Simulation summary

formula  space group  functional  density of states at the Fermi level [per eV per atom]
magnesium rhodium boride Mg₃Rh₅B₂  P4/mbm  r2SCAN  0.29
intermetallic Mn₂NiPt₉  P4/mmm  r2SCAN  0.90
La2W2N5  P4/mmm  r2SCAN  0.22
C15 DyMn₂  -  r2SCAN  0.68
intermetallic BaSrAu₃  Cmcm  r2SCAN  0.41
CrFe2Ir  I-4m2  r2SCAN  0.58
Sc4SiAsSe2  P2/m  r2SCAN  0.25
LaTe2  Pma2  r2SCAN+rVV10  0.092
intermetallic NiPdGa  Cm  r2SCAN  0.38
yttrium chromium germanide YCr₆Ge₆  Amm2  r2SCAN  0.32
Nb2FeRh5  Pbam  r2SCAN  0.41
yttrium magnesium silicide Y₆Mg₂₃Si  Fm-3m  r2SCAN  0.53
intermetallic MgPtCuZn  F-43m  r2SCAN  0.30
ordered Sn₃AsSe₁.₅S₀.₅  C2/m  r2SCAN+rVV10  0.39
intermetallic LaNiZn₂  R3m  r2SCAN  0.73
intermetallic Ti₆Nb₅Au  Immm  r2SCAN  1.38
strontium palladium antimonide SrPd₂Sb  R-3m  r2SCAN  0.44
lanthanum bismuth telluride La₃Bi₂Te  Immm  r2SCAN+rVV10  0.36
As₄Ni₂Pd₂Ti₂Zr  Pm  r2SCAN  0.15
intermetallic Ba₃Pt₄In₄  Immm  r2SCAN  0.37
intermetallic Mg₁₄AgGa  Amm2  r2SCAN  0.36
intermetallic Ca₅Mg  P4/mmm  r2SCAN  1.06
intermetallic Ti₅PtZn₄  P4/mmm  r2SCAN  0.48
intermetallic Y₃Cu₈Al₃  Immm  r2SCAN  0.49